Crystal, Symmetry, Theory, Cell volume per atom [Å3/atom]
HfNbW2N4, P3m1, SevenNet-l3i5 (machine-learned potential), 10.9